Simulation summary

r2SCAN run on HfTa3N6(10-2) surface (No. 11) finished: electron work function = 3.6 eV
r2SCAN run on Fe6IrSi(112) surface (No. 123) finished: electron work function = 4.8 eV
r2SCAN run on Ba2MnZn2Sb2O2 (I4/mmm), (116) surface finished: electron work function = 2.7 eV
r2SCAN run on TbDy2Ru (Pnma), (010) surface finished: electron work function = 2.7 eV
r2SCAN+rVV10 run on terbium disulfide (TbS2) (No. 129), (111) facet finished: electron work function = 3.8 eV
r2SCAN run on V2B(112) surface (No. 87) finished: electron work function = 3.3 eV
PBEsol run on YRu3B2(30-31) surface (No. 191) finished: electron work function = 4.2 eV
r2SCAN run on Zr10In3Bi3(10-10) surface (No. 189) finished: electron work function = 4.1 eV
r2SCAN+rVV10 run on Ta3Ni7(-321) surface (No. 2), no spin finished: electron work function = 4.8 eV
r2SCAN run on MgPd5Te(113) surface (No. 123) finished: electron work function = 4.7 eV
r2SCAN run on Ti3ZnO(110) surface (No. 221) finished: electron work function = 3.2 eV
r2SCAN run on SrCu3As2(111) surface (No. 12) finished: electron work function = 4.0 eV